Calculated properties

| crystal | case | method | remark | energy relative to AbA BccB stacking [meV per unit cell] | vertical distance between the nearest atomic planes of adjacent layers [Å] |
|---|---|---|---|---|---|
| parallel bilayer of GaS on H-MoTe2 in AbA AbbA stacking | sites lettered from the bottom, anions in capitals, strained to a common lattice | optB86b-vdW | not checked against measurements; sensitive to the choice of valence shells | 75.16 | 3.938 |